Calculated properties

Ba3Ca3As4P2 (space group R32)
functional: r2SCAN+rVV10
remark: doubtful: it includes the strain energy of another functional's geometry
ΔH_mix relative to BaCaAs2 (P-6m2) and BaCaP2 (P-6m2): 8.266 meV/atom

As1 Ba1 Ca1 P1 (space group #156)
functional: optB88-vdW
remark: doubtful: it includes the strain energy of another functional's geometry
ΔH_mix relative to BaCaAs2 (P-6m2) and BaCaP2 (P-6m2): 8.420 meV/atom